Task: estimate the MS-PBEl result for monoclinic Ba3Sc2ZrSO8 [C2/m, No. 12] (remark: doubtful: it includes the strain energy of another functional's geometry).
Answer: ΔH_mix relative to Ba3Sc2ZrO9 (P-3m1) and Ba3Sc2ZrS9 (P-3m1) 14.57 meV/atom

Q: What does MACE-MPA-0 (machine-learned potential) give for triclinic Ba3Sc2ZrS5O4 [P1, No. 1] (remark: doubtful: the cell and its end members may not have kept one structure)?
A: The ΔH_mix relative to Ba3Sc2ZrO9 (P-3m1) and Ba3Sc2ZrS9 (P-3m1) is -128.1 meV/atom.

Q: What does r2SCAN meta-GGA give for monoclinic Ba3Sc2ZrS7O2 [C2/m, No. 12] (remark: doubtful: the cell and its end members may not have kept one structure)?
A: The ΔH_mix relative to Ba3Sc2ZrO9 (P-3m1) and Ba3Sc2ZrS9 (P-3m1) is -53.18 meV/atom.